{"compound": "OsAl", "space_group": "Pm-3m", "system": "N interstitial (N(i))", "method": "PBEsol + defect scattering theory", "remark": "not checked against measurements; spin-orbit coupling would change it", "specific residual resistivity (dilute limit) [μΩ cm per at.%]": 3.53}
{"compound": "C", "space_group": "Fd-3m", "system": "interstitial C, charge -2", "method": "r2SCAN meta-GGA", "remark": "such values missed their lab check", "C 1s XPS binding energy shift from the pristine host (initial-state approximation, one atom 3.9 Å away from the defect center) [eV]": -4.57}
{"compound": "C2H4 adsorbed on Ir(111)", "method": "RPBE//rev-vdW-DF2", "remark": "the same calculation in rev-vdW-DF2 missed its lab check on binding energies", "ΔG of adsorption at 200 °C and a pressure of 10 Pa, harmonic adsorbate model [eV]": 0.64, "ΔG of adsorption at 300 °C and a pressure of 10 Pa, harmonic adsorbate model [eV]": 0.89, "ΔG of adsorption at 400 °C and a pressure of 10 Pa, harmonic adsorbate model [eV]": 1.14}
{"compound": "AlN(11-20) surface without adsorbates", "system": "reaction Zn (adatom) + Al (top layer) → Zn (top layer) + Al (adatom) (an adatom's exchange into the top layer), slab model with a 1.07 nm² lateral cell", "method": "transition-state theory on RPBE//r²SCAN+rVV10", "remark": "not checked against measurements", "log10 of the rate constant in s⁻¹ at 1100 °C": 2.8, "log10 of the rate constant in s⁻¹ at 1350 °C": 4.3, "log10 of the rate constant in s⁻¹ at 1600 °C": 5.5}
{"compound": "H-terminated Si(110) (one H per top Si atom) with 3.2 HF per nm² adsorbed", "system": "periodic surface cell, 1.25 nm² in area", "method": "r²SCAN+rVV10", "remark": "a rebuilt layer, which a real surface needn't reach; from a provisional projection", "avg. ICOHP(Si–Si) of intact backbonds before modification (lifted surface Si bound to 3 added F) [eV]": -5.58, "average back-bond ICOHP after modification (intact bonds to Si only, lifted surface Si coordinated to 3 added F) [eV]": -6.17}
{"compound": "anatase TiO2:Hf (1 Hf_Ti per 8 f.u.)", "system": "pseudomorphic (001) layer, biaxial strain ε∥ = 0%, P-42m, indexed on the ideal anatase cell with b ≥ a", "method": "DFT (PBEsol)", "remark": "the same calculation in r2SCAN+rVV10 missed its lab check; r2SCAN+rVV10 missed a lab check of how strain shifts anatase's soft mode", "soft-mode frequency (E ∥ a) [cm⁻¹]": 88, "ω_soft (E ∥ b) [cm⁻¹]": 88, "frequency of the c-polarised soft phonon [cm⁻¹]": 294, "relative contribution of the soft mode to the lattice dielectric constant along a": 0.36, "soft-mode share of the b-axis lattice permittivity": 0.36, "fractional soft-mode contribution to ε_ion along c": 0.42}
{"compound": "amorphous phase of In-Ga-Zn-O with 1:1:2 cation stoichiometry", "system": "In atom (bonded to 5 O; 2.77 Å from the defect) at interstitial H (charge +1; as a hydroxyl; nearest metals Zn at 2.6 Å, In at 2.6 Å, In at 2.8 Å, Zn at 2.8 Å and Ga at 3.0 Å)", "method": "r2SCAN meta-GGA", "remark": "not checked against measurements; a learned potential made the glass; without the cell's charged background, about 0.2 eV higher per unit of positive charge; with the core hole its sign may differ", "In 1s binding energy shift without final-state effects, relative to the In average in the defect-free film [eV]": 0.17, "In 1s binding energy shift in the initial-state approximation, relative to the same atom without the defect [eV]": 0.03}
{"compound": "a-Si3N4 with 4.3 NH2/nm² and 4.3 NH/nm²", "system": "reaction C2F3O2* + H2 → CF3COOH + H* at a full inhibitor layer of CF3COOH (bound by CF3COOH + NH2* → C2O2F3* + NH3; 3.4 per nm²), in-plane cell area 1.16 nm², pressure of the gas 10 Pa", "method": "transition-state theory on optB88-vdW//r²SCAN+rVV10", "remark": "r2SCAN+rVV10 missed its lab check on layers' densities and losses; its edge-sharing tetrahedra may be unusually reactive; one patch of a glass that a learned potential made; the loss may only thin the layer; the slab has a lower form", "log10(r_net / s⁻¹) per site at 150 °C, competing reactions neglected": -20.3, "log10(r_net / s⁻¹) per site at 250 °C, competing reactions neglected": -16.0, "log10(r_net / s⁻¹) per site at 350 °C, competing reactions neglected": -13.0, "log10(r_net / s⁻¹) per site at 450 °C, competing reactions neglected": -10.9}
{"compound": "elementary step SiH3I* → SiH3* + I* at the Si/Ti-terminated (0001) surface of Ti5Si3", "method": "RPBE//rev-vdW-DF2", "remark": "its magnetic state may differ from rev-vdW-DF2's; the program warned about an electronic state; an adsorbate has partly split; it probably has a faster way to split", "energy barrier for the surface reaction from the adsorbed initial state [eV]": 0.42}
{"compound": "wurtzite AlN with 8.33% In on the cation sublattice", "system": "(0001) epitaxial film, -2% biaxial strain, alloy modeled by one Al44In4N48 SQS", "method": "r²SCAN+rVV10", "Q_Bader(Al), mean [e]": 2.50, "Q_Bader(In), mean [e]": 1.55, "Q_Bader(N), mean [e]": -2.42}
{"compound": "beta-Ga2O3", "space_group": "C2/m", "system": "Cr on Ga's site, octahedral Ga site, neutral, 3 unpaired electrons, averaged over directions", "method": "HSE06 (partly with r²SCAN force constants) + T-matrix and Boltzmann transport", "remark": "the same calculation in r2SCAN missed its lab check; leaves out scattering by the defect's spin or reorientation", "κ_lat(300 K) at a defect concentration of 1×10¹⁷ cm⁻³ [W m⁻¹ K⁻¹]": 16.2, "lattice thermal conductivity (LTC) with 1 × 10^18 defects/cm^3 at T = 300 K [W m⁻¹ K⁻¹]": 16.2, "κ_lat(300 K) at a defect concentration of 1×10¹⁹ cm⁻³ [W m⁻¹ K⁻¹]": 16.2, "lattice thermal conductivity at 300 K for a defect concentration of 1 × 10²⁰ cm⁻³ [W m⁻¹ K⁻¹]": 15.9, "κ_lat(300 K) at a defect concentration of 1×10²¹ cm⁻³ [W m⁻¹ K⁻¹]": 13.7}
{"compound": "gas-phase dissociative electron attachment e⁻ + GaHMe2 → GaHMe + CH3⁻", "method": "CCSD(T)//ωB97X-D3(BJ)", "remark": "not checked against measurements", "reaction threshold energy from thermochemistry at 0 K [eV]": 3.20}
{"compound": "freestanding HfO2 membrane with (010) faces and 6 cation layers, derived from the polar oIII polymorph (Pca2_1)", "system": "polar axis [001], H2O-covered surfaces (4 H2O/26 Å² each)", "method": "one-shot HSE06 on r²SCAN+rVV10 orbitals and geometries", "remark": "the same calculation in r2SCAN+rVV10 missed its lab check", "surface energy per unit area (mean of both faces, relative to the crystal and free H2O at 0 K) [J/m2]": -0.7, "E_ads per H2O on the clean slab (negative if exothermic) [eV]": -1.067}
{"compound": "a-GaZnO (Ga:Zn = 5:1)", "system": "Zn atom (bonded to 5 O; 3.93 Å from the defect) at interstitial H (charge -1; as H on metal; nearest metals Ga at 1.6 Å, Ga at 2.4 Å, Ga at 2.9 Å, Ga at 3.0 Å and Zn at 3.1 Å)", "method": "HSE06 on r²SCAN geometries", "remark": "such values missed their lab check; a learned potential made the glass; usually not the lowest form at this charge", "C_Q(⁶⁷Zn) [MHz]": 9.5}
{"compound": "formation of the OH⁺ fragment ion via e⁻ + Mg(OH) → Mg + OH⁺ + 2e⁻ in the gas phase", "method": "ωB97M-V//ωB97X-D3(BJ)", "remark": "not checked against measurements", "reaction threshold energy from thermochemistry at 0 K [eV]": 15.82}
{"compound": "amorphous In-Ga-Zn oxide (In:Ga:Zn = 1:3:2)", "system": "O atom (neighbours Ga at 1.90 Å (which has 4 O), Zn at 2.07 Å (3 O), In at 2.08 Å (6 O), In at 2.42 Å (5 O); 3.24 Å from the defect) at an O vacancy (charge +1; the missing O was bonded to 2 In, 1 Ga and 1 Zn; nearest metals In at 2.1 Å, Zn at 2.2 Å, In at 2.4 Å, Ga at 3.0 Å and Zn at 3.1 Å)", "method": "LAK on r²SCAN geometries", "remark": "a learned potential made the glass; this form is never the stable one in HSE06", "l = 0 component of the spin population in the atom's PAW augmentation sphere [electrons]": 0.009, "p component of the local spin magnetization in the PAW sphere [electrons]": 0.048}